Relaxed structures from a DFT study of Ni on W's site beside an adatom of H in free-standing monolayer 2H-WSe2

They can include metastable forms and reference structures, such as a clean host or a free molecule. Learned potentials proposed many of the starting structures, and made any amorphous part.

A slab (HNiSe72W35, net moment 3 μB), relaxed in HSE06:
109
Lattice="19.7233 0 0 -9.8616 17.0809 0 0 0 19" pbc="T T F"
Se 3.333 1.924 7.628
Se 1.66 4.799 7.636
Se -4.874 16.118 7.635
Se 6.607 1.904 7.66
Se 9.882 1.9 7.685
Se 13.16 1.884 7.725
Se 0.009 1.964 7.671
Se 11.517 4.743 7.698
Se 14.796 4.726 7.71
Se -1.651 4.777 7.656
Se 4.953 4.77 7.66
Se 8.237 4.755 7.678
Se -3.294 7.591 7.69
Se -0.001 7.607 7.677
Se 3.296 7.613 7.672
Se 6.586 7.608 7.686
Se 9.866 7.602 7.699
Se 13.148 7.59 7.696
Se -4.933 10.432 7.69
Se -1.643 10.438 7.681
Se 1.645 10.446 7.689
Se 4.929 10.446 7.708
Se 8.212 10.455 7.725
Se 11.491 10.45 7.71
Se -6.549 13.261 7.655
Se -3.273 13.276 7.677
Se 0.008 13.281 7.688
Se 3.292 13.288 7.738
Se -8.154 16.104 7.669
Se -1.62 16.128 7.671
Se 1.649 16.125 7.707
Se 16.437 1.828 7.776
Se 6.55 13.295 7.76
Se 9.802 13.321 7.777
Se 4.926 16.106 7.759
Se 8.34 16.203 8.137
Ni 0.555 0.318 9.203
W 3.381 0.015 9.287
W -1.663 2.932 9.344
W 1.704 2.919 9.287
W 4.957 2.861 9.309
W 8.232 2.853 9.335
W 0.005 5.701 9.328
W 3.296 5.712 9.323
W 6.587 5.702 9.335
W -1.645 8.545 9.344
W 1.647 8.544 9.341
W -3.283 11.382 9.344
W -8.152 14.174 9.344
W -4.921 14.234 9.328
W -1.638 14.234 9.34
W -3.266 17.079 9.322
W 9.857 0.002 9.35
W 11.507 2.847 9.364
W 14.79 2.844 9.393
W -3.278 5.697 9.356
W 9.869 5.698 9.352
W 13.155 5.697 9.362
W -4.932 8.539 9.354
W 4.931 8.536 9.351
W 8.219 8.542 9.365
W 11.511 8.543 9.362
W -6.566 11.393 9.356
W -0.006 11.383 9.35
W 3.273 11.373 9.373
W 6.551 11.372 9.397
W 9.858 11.387 9.393
W 1.624 14.229 9.373
W 4.907 14.22 9.439
W 3.261 17.068 9.397
W 8.116 14.139 9.512
W 6.44 17.04 9.511
Se 0.025 1.872 10.867
Se -8.225 16.165 10.868
Se 3.316 1.914 10.957
Se 6.582 1.903 10.982
Se 9.853 1.902 11.013
Se 13.131 1.906 11.045
Se 4.94 4.748 10.982
Se 8.22 4.746 11.003
Se -1.621 4.782 11.029
Se 1.661 4.759 10.989
Se 11.505 4.75 11.02
Se 14.797 4.76 11.03
Se -3.283 7.598 11.013
Se 0.004 7.592 10.997
Se 3.285 7.585 11.003
Se 6.574 7.582 11.013
Se 9.867 7.589 11.02
Se 13.154 7.594 11.022
Se -4.923 10.438 11.013
Se -1.648 10.435 11.011
Se 1.624 10.423 11.02
Se 4.903 10.4 11.037
Se 8.217 10.419 11.046
Se 11.522 10.435 11.03
Se -6.529 13.285 11.029
Se -3.284 13.288 10.996
Se -0.023 13.275 11.019
Se -4.908 16.139 10.988
Se -1.65 16.133 11.003
Se 1.596 16.126 11.036
Se 16.457 1.931 11.06
Se 6.479 13.18 11.14
Se 3.233 13.254 11.054
Se 9.901 13.288 11.06
Se 4.792 16.102 11.14
H 9.144 16.666 11.081
Se 7.887 15.941 11.372

A slab (HNiSe72W35, net moment 1 μB), relaxed in HSE06:
109
Lattice="19.7233 0 0 -9.8616 17.0809 0 0 0 19" pbc="T T F"
Se 3.292 1.899 7.189
Se 6.586 1.894 7.213
Se 9.87 1.892 7.236
Se -0.002 2.019 7.19
Se 8.222 4.743 7.231
Se 11.507 4.736 7.245
Se 14.788 4.732 7.25
Se -1.657 4.794 7.199
Se 1.657 4.83 7.173
Se 4.936 4.759 7.21
Se -3.297 7.602 7.235
Se -0.003 7.624 7.224
Se 3.295 7.622 7.225
Se 6.576 7.595 7.238
Se 9.859 7.585 7.244
Se 13.145 7.584 7.242
Se -4.936 10.433 7.236
Se -1.643 10.447 7.233
Se 1.65 10.458 7.241
Se -6.58 13.265 7.221
Se -3.283 13.276 7.233
Se 0.012 13.288 7.241
Se -8.196 16.085 7.235
Se -4.886 16.105 7.179
Se -1.628 16.126 7.23
Se 13.15 1.883 7.265
Se 16.424 1.851 7.287
Se 8.205 10.427 7.273
Se 11.497 10.426 7.262
Se 4.935 10.452 7.254
Se 9.812 13.242 7.279
Se 3.313 13.297 7.283
Se 6.602 13.306 7.317
Se 1.659 16.128 7.259
Se 4.961 16.124 7.303
Se 8.444 16.245 7.67
Ni 0.515 0.356 8.714
W 1.645 2.953 8.822
W -6.513 17.033 8.833
W 9.86 -0.001 8.903
W 8.216 2.84 8.887
W 11.499 2.841 8.911
W 14.784 2.845 8.928
W 4.932 2.85 8.856
W 18.022 2.935 8.878
W -3.285 5.705 8.897
W 0.006 5.715 8.872
W 3.289 5.714 8.873
W 6.57 5.689 8.887
W 9.86 5.686 8.901
W 13.149 5.69 8.906
W 4.931 8.543 8.903
W 8.215 8.519 8.914
W 11.505 8.521 8.909
W 14.789 8.541 8.902
W -1.649 8.552 8.893
W 1.645 8.554 8.892
W -6.563 11.384 8.907
W -3.29 11.38 8.896
W -0.002 11.392 8.902
W 3.287 11.382 8.921
W 6.557 11.371 8.942
W 9.854 11.357 8.94
W 11.474 14.11 8.907
W -4.932 14.241 8.881
W -1.64 14.231 8.894
W 1.64 14.232 8.921
W -3.289 17.074 8.876
W 3.281 17.074 8.94
W 8.242 14.124 9.041
W 4.938 14.236 8.973
W 6.505 17.078 9.029
Se 0.001 1.881 10.396
Se -8.313 16.173 10.372
Se 3.261 1.889 10.477
Se 6.556 1.896 10.533
Se 4.921 4.733 10.534
Se 1.647 4.773 10.541
Se 0 7.602 10.546
Se -3.294 13.286 10.547
Se -4.932 16.129 10.549
Se 9.846 1.896 10.564
Se 13.131 1.905 10.589
Se 16.441 1.946 10.602
Se 8.208 4.734 10.552
Se 11.5 4.742 10.567
Se -1.627 4.788 10.564
Se 14.793 4.759 10.57
Se -3.287 7.6 10.56
Se 3.283 7.592 10.552
Se 6.564 7.571 10.564
Se 9.861 7.572 10.572
Se 13.153 7.584 10.569
Se -4.926 10.435 10.567
Se -1.647 10.441 10.56
Se 1.632 10.435 10.568
Se 4.913 10.414 10.588
Se 8.207 10.396 10.592
Se 11.526 10.408 10.574
Se 9.905 13.201 10.649
Se -6.557 13.285 10.571
Se -0.014 13.283 10.57
Se 3.266 13.27 10.595
Se -1.656 16.132 10.552
Se 1.617 16.129 10.582
Se 6.543 13.218 10.65
Se 4.863 16.122 10.657
Se 8.186 16.081 10.74
H 7.311 15.58 11.827

A slab (HNiSe72W35, charge +2, net moment 1 μB), relaxed in HSE06:
109
Lattice="19.7233 0 0 -9.8616 17.0809 0 0 0 19" pbc="T T F"
Se -1.67 4.829 7.146
Se 6.564 1.883 7.237
Se 9.847 1.897 7.205
Se 13.126 1.902 7.184
Se 16.411 1.912 7.159
Se -0.023 2.02 7.161
Se 4.931 4.723 7.215
Se 8.211 4.736 7.215
Se 11.491 4.747 7.199
Se 1.649 4.796 7.162
Se 14.773 4.764 7.18
Se -3.301 7.62 7.194
Se -0.001 7.622 7.191
Se 3.296 7.597 7.204
Se 6.576 7.584 7.205
Se 9.86 7.588 7.213
Se 13.139 7.597 7.206
Se -4.933 10.445 7.227
Se 1.643 10.448 7.199
Se 4.937 10.435 7.205
Se 8.23 10.431 7.224
Se 11.515 10.433 7.24
Se -1.649 10.455 7.211
Se -0.009 13.289 7.211
Se 3.281 13.281 7.202
Se 6.567 13.267 7.18
Se -1.655 16.131 7.236
Se 1.626 16.132 7.2
Se 4.885 16.117 7.155
Se 8.191 16.112 7.204
Se 3.27 1.829 7.269
Se -6.573 13.289 7.283
Se -3.302 13.291 7.259
Se 9.911 13.277 7.272
Se -4.933 16.109 7.275
Se -8.368 16.21 7.656
Ni 19.257 0.341 8.7
W 13.147 0.002 8.85
W 1.657 2.943 8.845
W 14.778 2.859 8.833
W -1.668 2.95 8.801
W -0.009 5.712 8.842
W 16.421 5.713 8.846
W 6.509 17.059 8.811
W 6.577 -0.001 8.919
W 9.866 0.009 8.878
W 4.925 2.84 8.9
W 8.216 2.839 8.884
W 11.496 2.847 8.861
W 3.281 5.688 8.864
W 6.565 5.692 8.875
W 9.857 5.69 8.872
W 13.142 5.693 8.86
W -1.648 8.55 8.862
W 4.939 8.538 8.869
W 8.212 8.527 8.877
W 11.504 8.527 8.885
W 14.787 8.537 8.875
W 1.646 8.551 8.861
W -6.56 11.364 8.917
W -3.284 11.376 8.897
W 0.005 11.391 8.873
W 3.29 11.383 8.864
W 6.574 11.389 8.873
W 9.866 11.363 8.91
W -1.632 14.231 8.898
W 1.641 14.237 8.867
W 4.936 14.244 8.852
W 8.2 14.152 8.869
W 11.555 14.115 9.031
W -4.929 14.23 8.956
W -6.463 17.039 9.015
Se -0.017 1.903 10.383
Se 8.295 16.182 10.366
Se 9.871 1.902 10.543
Se 13.153 1.903 10.511
Se 16.441 1.902 10.465
Se 8.216 4.746 10.538
Se 11.504 4.74 10.528
Se 14.788 4.742 10.512
Se -1.659 4.781 10.514
Se 1.622 4.792 10.536
Se 4.924 4.754 10.542
Se -3.288 7.591 10.527
Se -0.001 7.602 10.517
Se 3.286 7.595 10.524
Se 6.568 7.586 10.542
Se 9.855 7.576 10.543
Se 13.149 7.573 10.539
Se -1.628 10.43 10.543
Se 1.651 10.44 10.532
Se 4.929 10.436 10.533
Se 8.199 10.414 10.548
Se 0.02 13.281 10.547
Se 3.293 13.288 10.519
Se 6.547 13.287 10.547
Se 1.656 16.136 10.528
Se 4.926 16.136 10.521
Se 3.254 1.927 10.57
Se 6.583 1.912 10.566
Se -4.91 10.402 10.563
Se 11.508 10.399 10.569
Se -6.509 13.189 10.648
Se 9.815 13.232 10.601
Se -3.25 13.26 10.576
Se -1.609 16.133 10.559
Se -4.83 16.109 10.652
Se -8.119 16.045 10.756
H -7.258 15.554 11.854

A slab (HNiSe72W35, charge -1), relaxed in r2SCAN+rVV10:
109
Lattice="19.7951 0 0 -9.8975 17.143 0 0 0 19" pbc="T T F"
Se 9.891 1.9 7.241
Se 13.184 1.899 7.212
Se 16.493 1.906 7.182
Se 0.024 1.994 7.2
Se -1.653 4.832 7.172
Se 1.666 4.785 7.209
Se 8.249 4.757 7.249
Se 11.545 4.763 7.234
Se 14.845 4.775 7.212
Se -3.304 7.644 7.23
Se 0.005 7.639 7.233
Se 3.306 7.623 7.24
Se 6.602 7.616 7.248
Se 9.902 7.62 7.249
Se 13.197 7.627 7.241
Se -1.659 10.492 7.244
Se 1.643 10.479 7.237
Se 4.949 10.468 7.24
Se -0.019 13.333 7.244
Se 3.283 13.318 7.232
Se 6.586 13.307 7.208
Se 8.182 16.125 7.2
Se 1.625 16.181 7.23
Se 4.886 16.158 7.171
Se 3.345 1.872 7.281
Se 6.606 1.893 7.275
Se 4.956 4.755 7.263
Se -4.955 10.495 7.26
Se 8.257 10.473 7.263
Se 11.561 10.475 7.275
Se 9.949 13.309 7.281
Se -6.626 13.37 7.315
Se -3.329 13.35 7.288
Se -4.995 16.196 7.315
Se -1.669 16.186 7.259
Se -8.509 16.341 7.689
Ni 19.224 0.329 8.691
W -1.644 2.95 8.821
W 6.52 17.091 8.821
W 1.765 2.921 8.898
W 4.966 2.858 8.942
W 8.262 2.857 8.92
W 11.552 2.851 8.891
W 14.848 2.856 8.855
W -3.292 5.725 8.877
W -0.006 5.72 8.88
W 3.288 5.727 8.91
W 6.607 5.718 8.916
W 9.902 5.711 8.908
W 13.204 5.712 8.891
W -4.947 8.574 8.908
W -1.651 8.582 8.899
W 1.655 8.579 8.901
W 4.948 8.571 8.91
W 8.249 8.562 8.915
W 11.554 8.558 8.92
W -6.583 11.427 8.947
W -3.298 11.425 8.928
W -0.002 11.429 8.908
W 3.295 11.419 8.901
W 6.581 11.431 8.909
W 9.905 11.412 8.942
W 8.25 14.153 8.898
W -1.647 14.286 8.928
W 1.64 14.281 8.898
W 4.941 14.287 8.879
W -3.291 17.129 8.947
W -0.002 17.139 8.908
W 3.293 17.131 8.877
W 3.365 0.053 9.041
W 11.534 14.202 9.041
W -4.963 14.293 8.98
Se 0.016 1.828 10.369
Se 8.321 16.214 10.368
Se 13.218 1.9 10.537
Se 16.524 1.888 10.475
Se 14.86 4.745 10.537
Se 4.945 16.185 10.55
Se 6.629 1.911 10.599
Se 9.919 1.903 10.571
Se 3.329 1.971 10.643
Se -1.647 4.767 10.55
Se 1.633 4.787 10.579
Se 4.954 4.787 10.581
Se 8.258 4.764 10.579
Se 11.561 4.753 10.559
Se -3.293 7.612 10.559
Se 0 7.619 10.553
Se 3.296 7.626 10.574
Se 6.597 7.619 10.578
Se 9.9 7.608 10.579
Se 13.209 7.601 10.571
Se 11.556 10.446 10.598
Se -4.934 10.457 10.594
Se -1.641 10.47 10.579
Se 1.649 10.476 10.57
Se 4.941 10.475 10.574
Se 8.228 10.459 10.581
Se -3.283 13.324 10.603
Se 0.009 13.328 10.578
Se 3.299 13.333 10.553
Se 6.568 13.335 10.579
Se 9.854 13.274 10.643
Se -1.625 16.187 10.594
Se 1.658 16.188 10.559
Se -6.573 13.283 10.662
Se -8.229 16.179 10.745
Se -4.893 16.193 10.662
H -7.346 15.671 11.829

A slab (HNiSe72W35, charge -1, net moment 2 μB), relaxed in r2SCAN+rVV10:
109
Lattice="19.7951 0 0 -9.8975 17.143 0 0 0 19" pbc="T T F"
Se 3.326 1.917 7.179
Se 6.617 1.902 7.212
Se 9.912 1.898 7.235
Se 0.009 2.018 7.182
Se 14.851 4.742 7.247
Se -1.657 4.821 7.184
Se 1.666 4.839 7.174
Se 4.96 4.779 7.209
Se 8.259 4.761 7.229
Se 11.556 4.752 7.245
Se -3.307 7.629 7.235
Se 3.306 7.647 7.221
Se 6.603 7.625 7.237
Se 9.899 7.616 7.244
Se 13.197 7.611 7.241
Se -0.001 7.651 7.221
Se -4.955 10.474 7.236
Se -1.651 10.484 7.23
Se 1.65 10.491 7.238
Se -6.598 13.316 7.213
Se -3.296 13.325 7.231
Se 0.006 13.333 7.239
Se -8.219 16.146 7.213
Se -4.912 16.17 7.181
Se -1.637 16.183 7.226
Se 16.509 1.838 7.301
Se 13.209 1.885 7.263
Se 4.947 10.485 7.25
Se 8.236 10.472 7.27
Se 11.537 10.471 7.259
Se 3.309 13.334 7.279
Se 6.602 13.345 7.305
Se 9.847 13.31 7.282
Se 1.656 16.181 7.256
Se 4.948 16.161 7.282
Se 8.416 16.277 7.662
Ni 0.567 0.379 8.722
W 1.689 2.954 8.824
W -6.53 17.13 8.834
W 11.55 2.847 8.912
W 14.849 2.849 8.927
W 4.958 2.865 8.859
W 8.255 2.853 8.888
W -1.666 2.971 8.872
W -3.29 5.723 8.898
W 0.003 5.738 8.872
W 3.303 5.738 8.874
W 6.601 5.712 8.888
W 9.901 5.708 8.902
W 13.205 5.708 8.907
W -4.951 8.573 8.903
W -1.652 8.583 8.894
W 1.651 8.583 8.893
W 4.946 8.572 8.903
W 8.247 8.556 8.914
W 11.551 8.556 8.91
W -6.587 11.433 8.908
W -3.302 11.423 8.898
W -0.006 11.431 8.903
W 3.291 11.416 8.922
W 6.572 11.411 8.941
W 9.889 11.409 8.939
W 11.539 14.175 8.901
W -4.952 14.29 8.882
W -1.648 14.283 8.896
W 1.637 14.278 8.923
W -3.297 17.133 8.877
W -0.006 17.14 8.904
W 3.287 17.126 8.939
W 8.234 14.17 9.033
W 4.936 14.277 8.972
W 6.491 17.083 9.016
Se 0.009 1.886 10.396
Se -8.339 16.231 10.376
Se 3.297 1.908 10.496
Se 6.59 1.904 10.536
Se 1.657 4.785 10.541
Se 4.945 4.756 10.537
Se 0.002 7.628 10.549
Se -4.955 16.194 10.548
Se 9.889 1.902 10.567
Se 13.192 1.907 10.59
Se 16.532 1.924 10.578
Se -1.629 4.809 10.575
Se 8.244 4.753 10.556
Se 11.55 4.758 10.568
Se 14.857 4.767 10.573
Se -3.297 7.627 10.562
Se 3.295 7.618 10.558
Se 6.592 7.601 10.566
Se 9.901 7.604 10.574
Se 13.204 7.611 10.572
Se 4.926 10.447 10.592
Se 8.238 10.442 10.593
Se -4.946 10.476 10.57
Se -1.656 10.478 10.566
Se 1.633 10.469 10.573
Se 11.565 10.455 10.577
Se -6.579 13.338 10.578
Se -3.307 13.336 10.552
Se -0.019 13.328 10.576
Se 3.266 13.309 10.601
Se 9.935 13.273 10.638
Se -1.664 16.189 10.558
Se 1.616 16.184 10.586
Se 6.549 13.258 10.655
Se 8.197 16.13 10.726
Se 4.857 16.163 10.669
H 7.332 15.628 11.826

A slab (HNiSe72W35, charge -1), relaxed in r2SCAN+rVV10:
109
Lattice="19.7951 0 0 -9.8975 17.143 0 0 0 19" pbc="T T F"
Se 3.312 1.911 7.635
Se 1.658 4.832 7.624
Se -4.883 16.161 7.623
Se 6.619 1.902 7.662
Se 9.912 1.901 7.692
Se 13.198 1.89 7.733
Se -0.011 1.988 7.666
Se 14.846 4.748 7.72
Se -1.662 4.775 7.667
Se 4.957 4.78 7.662
Se 8.258 4.767 7.683
Se 11.553 4.758 7.702
Se -3.305 7.619 7.694
Se -0.004 7.636 7.685
Se 3.307 7.646 7.68
Se 6.603 7.632 7.692
Se 9.898 7.625 7.703
Se 13.195 7.617 7.702
Se -4.951 10.47 7.694
Se -1.644 10.478 7.688
Se 1.659 10.492 7.696
Se 4.955 10.498 7.714
Se 8.237 10.484 7.734
Se 11.535 10.481 7.72
Se -6.592 13.315 7.667
Se -3.285 13.32 7.685
Se 0.019 13.332 7.696
Se 3.331 13.351 7.75
Se -8.182 16.138 7.667
Se -1.621 16.182 7.679
Se 1.672 16.184 7.713
Se 16.461 1.854 7.755
Se 9.837 13.327 7.756
Se 6.625 13.376 7.786
Se 4.999 16.19 7.785
Se 8.515 16.344 8.195
Ni 0.585 0.337 9.166
W 4.956 2.86 9.306
W 8.25 2.855 9.341
W 1.661 2.956 9.278
W 0.009 5.718 9.334
W 3.297 5.729 9.328
W 6.598 5.716 9.341
W 1.652 8.581 9.349
W -4.94 14.291 9.334
W -1.639 14.282 9.349
W -6.505 17.103 9.277
W -3.287 17.132 9.327
W 11.539 2.858 9.373
W 14.836 2.853 9.404
W 18.039 2.92 9.365
W -3.283 5.723 9.365
W 9.898 5.714 9.359
W 13.194 5.718 9.369
W -4.947 8.572 9.362
W -1.654 8.578 9.353
W 4.949 8.575 9.36
W 8.245 8.563 9.373
W 11.55 8.566 9.37
W -6.582 11.437 9.366
W -3.295 11.42 9.353
W 0.001 11.428 9.36
W 3.296 11.423 9.383
W 6.579 11.426 9.408
W 9.89 11.42 9.405
W 11.549 14.159 9.366
W 1.644 14.285 9.383
W 4.957 14.29 9.45
W 0.004 17.14 9.359
W 3.287 17.127 9.407
W 16.427 0.035 9.527
W 8.246 14.208 9.528
Se 0.002 1.859 10.842
Se -8.285 16.214 10.84
Se 3.288 1.898 10.932
Se 6.587 1.904 10.986
Se 9.88 1.904 11.022
Se -1.628 4.791 11.038
Se 1.656 4.775 11.004
Se 4.943 4.751 10.987
Se 8.24 4.756 11.009
Se 11.541 4.766 11.031
Se 14.845 4.786 11.037
Se -3.294 7.626 11.026
Se 0.002 7.619 11.004
Se 3.296 7.614 11.01
Se 6.59 7.603 11.023
Se 9.899 7.61 11.031
Se 13.201 7.621 11.032
Se -4.939 10.476 11.027
Se -1.65 10.475 11.022
Se 1.638 10.467 11.031
Se 11.569 10.462 11.038
Se -6.561 13.336 11.039
Se -3.297 13.334 11.004
Se -0.013 13.326 11.031
Se -4.933 16.188 11.004
Se -1.655 16.189 11.01
Se 1.618 16.186 11.049
Se 13.168 1.911 11.056
Se 16.473 1.967 11.109
Se 8.239 10.446 11.057
Se 4.93 10.451 11.05
Se 3.272 13.317 11.063
Se 6.553 13.261 11.139
Se 9.941 13.28 11.11
Se 4.863 16.187 11.139
H 9.263 16.777 11.098
Se 8.001 16.047 11.377

A slab (HNiSe72W35, charge -1, net moment 2 μB), relaxed in r2SCAN+rVV10:
109
Lattice="19.7951 0 0 -9.8975 17.143 0 0 0 19" pbc="T T F"
Se 3.333 1.92 7.635
Se -1.655 4.82 7.643
Se 1.67 4.842 7.628
Se -4.91 16.173 7.639
Se 6.624 1.906 7.666
Se 9.92 1.901 7.691
Se 13.218 1.886 7.727
Se 0.014 2.017 7.65
Se 14.857 4.738 7.71
Se 4.967 4.784 7.661
Se 8.266 4.766 7.683
Se 11.563 4.754 7.704
Se -3.306 7.629 7.693
Se 6.609 7.631 7.692
Se 9.904 7.622 7.703
Se 13.2 7.613 7.701
Se 0.001 7.652 7.676
Se 3.31 7.652 7.674
Se -4.956 10.477 7.696
Se -1.651 10.486 7.686
Se 1.652 10.494 7.693
Se 4.951 10.49 7.709
Se 8.24 10.48 7.735
Se 11.537 10.478 7.724
Se -6.602 13.322 7.677
Se -3.297 13.328 7.689
Se 0.008 13.335 7.694
Se 3.314 13.337 7.744
Se -8.219 16.152 7.685
Se -1.633 16.186 7.68
Se 1.66 16.183 7.714
Se 16.517 1.823 7.776
Se 9.838 13.324 7.764
Se 6.606 13.353 7.78
Se 4.955 16.159 7.756
Se 8.428 16.282 8.169
Ni 0.579 0.389 9.197
W 4.965 2.87 9.313
W 8.261 2.857 9.343
W -1.661 2.976 9.336
W 1.699 2.962 9.281
W 0.007 5.74 9.328
W 3.309 5.743 9.326
W 6.607 5.717 9.341
W -1.65 8.585 9.35
W 1.654 8.586 9.346
W -4.951 14.294 9.342
W -6.522 17.138 9.295
W -3.292 17.137 9.332
W 9.894 -0.001 9.359
W 11.556 2.849 9.371
W 14.859 2.847 9.394
W -3.286 5.725 9.358
W 9.907 5.711 9.359
W 13.211 5.709 9.367
W -4.948 8.575 9.362
W 4.949 8.574 9.358
W 8.251 8.56 9.374
W 11.555 8.56 9.371
W -6.585 11.437 9.371
W -3.3 11.425 9.355
W -0.006 11.432 9.359
W 3.291 11.415 9.381
W 6.57 11.412 9.406
W 9.892 11.415 9.408
W 11.545 14.178 9.374
W -1.647 14.286 9.351
W 1.636 14.279 9.382
W 4.935 14.275 9.445
W 3.286 17.127 9.403
W 8.224 14.173 9.526
W 6.49 17.075 9.502
Se 0.024 1.917 10.866
Se -8.312 16.228 10.851
Se 3.309 1.917 10.955
Se 6.596 1.909 10.99
Se 9.892 1.905 11.023
Se -1.623 4.816 11.037
Se 1.666 4.795 10.996
Se 4.951 4.762 10.99
Se 8.249 4.757 11.011
Se 11.554 4.76 11.027
Se 14.863 4.768 11.035
Se -3.293 7.63 11.02
Se 0.005 7.631 11.004
Se 3.298 7.62 11.011
Se 6.594 7.603 11.022
Se 9.904 7.606 11.033
Se 13.208 7.613 11.032
Se -4.941 10.477 11.03
Se -1.654 10.479 11.022
Se 1.631 10.468 11.03
Se 11.569 10.456 11.042
Se -6.57 13.339 11.045
Se -3.304 13.339 11.008
Se -0.021 13.328 11.032
Se -4.945 16.199 11.006
Se -1.662 16.192 11.013
Se 1.611 16.185 11.045
H 9.189 16.791 11.045
Se 13.195 1.909 11.052
Se 16.544 1.918 11.05
Se 4.923 10.443 11.051
Se 8.239 10.442 11.057
Se 6.53 13.239 11.139
Se 3.257 13.304 11.063
Se 9.938 13.276 11.113
Se 4.833 16.16 11.146
Se 7.978 15.997 11.372

A slab (HNiSe72W35, charge -1, net moment 4 μB), relaxed in r2SCAN+rVV10:
109
Lattice="19.7951 0 0 -9.8975 17.143 0 0 0 19" pbc="T T F"
Se 3.313 1.912 7.189
Se 6.613 1.902 7.226
Se -0.026 2.032 7.158
Se -1.67 4.812 7.226
Se 1.655 4.81 7.208
Se 4.954 4.775 7.226
Se 8.254 4.765 7.246
Se -0.001 7.641 7.241
Se 3.302 7.639 7.24
Se -1.645 10.478 7.25
Se -6.565 13.29 7.227
Se -3.28 13.32 7.242
Se -8.15 16.103 7.158
Se -4.904 16.171 7.208
Se -1.631 16.182 7.24
Se 9.908 1.902 7.254
Se 13.205 1.891 7.286
Se 16.502 1.852 7.328
Se 14.844 4.748 7.27
Se 11.55 4.757 7.264
Se -3.307 7.627 7.255
Se 6.602 7.629 7.254
Se 9.895 7.624 7.265
Se 13.192 7.616 7.263
Se -4.945 10.465 7.255
Se 1.653 10.487 7.257
Se 4.948 10.484 7.273
Se 8.241 10.489 7.287
Se 11.534 10.48 7.271
Se 0.011 13.33 7.257
Se 3.308 13.338 7.298
Se 6.584 13.345 7.308
Se 9.855 13.364 7.328
Se 1.656 16.185 7.273
Se 4.952 16.171 7.307
Se 8.398 16.277 7.652
Ni 0.468 0.269 8.691
W 1.664 2.896 8.843
W -6.557 17.134 8.843
W -1.653 2.944 8.904
W 4.949 2.857 8.874
W 8.248 2.855 8.905
W 11.543 2.853 8.932
W -3.303 5.73 8.923
W -0.003 5.734 8.895
W 3.3 5.73 8.892
W 6.597 5.714 8.905
W 9.895 5.713 8.921
W 13.196 5.714 8.929
W -4.95 8.57 8.924
W -1.65 8.579 8.915
W 1.65 8.578 8.912
W 4.944 8.567 8.921
W 8.243 8.57 8.932
W 11.547 8.57 8.93
W -6.586 11.417 8.924
W -3.292 11.423 8.916
W -0.001 11.427 8.922
W 3.29 11.419 8.941
W -8.174 14.239 8.905
W -4.933 14.273 8.895
W -1.643 14.282 8.912
W 1.637 14.282 8.941
W -3.285 17.135 8.892
W -0.006 17.141 8.921
W 14.842 2.858 8.953
W 6.578 11.421 8.96
W 9.897 11.424 8.954
W 8.162 14.201 9.05
W 4.936 14.278 8.993
W 3.283 17.129 8.96
W 6.482 17.11 9.049
Se -0.011 1.896 10.468
Se 3.286 1.896 10.514
Se 1.653 4.757 10.545
Se -8.259 16.184 10.47
Se -4.95 16.196 10.546
Se 6.584 1.903 10.553
Se 9.882 1.905 10.584
Se 13.183 1.91 10.611
Se 16.521 1.942 10.612
Se 4.94 4.749 10.553
Se -1.639 4.805 10.589
Se 8.238 4.756 10.574
Se 11.541 4.763 10.59
Se 14.846 4.775 10.599
Se -3.297 7.629 10.587
Se 0.003 7.622 10.573
Se 3.292 7.609 10.576
Se 6.591 7.604 10.584
Se 9.896 7.612 10.59
Se 13.197 7.619 10.593
Se 4.927 10.445 10.606
Se -4.938 10.472 10.588
Se -1.65 10.475 10.585
Se 1.636 10.465 10.593
Se 8.246 10.46 10.611
Se 11.559 10.469 10.6
Se -6.555 13.32 10.59
Se -3.294 13.334 10.573
Se -0.016 13.326 10.593
Se 3.261 13.311 10.62
Se 9.943 13.335 10.614
Se -1.661 16.189 10.576
Se 1.612 16.187 10.606
Se 6.529 13.258 10.691
Se 4.849 16.168 10.691
Se 8.178 16.15 10.764
H 7.291 15.637 11.842
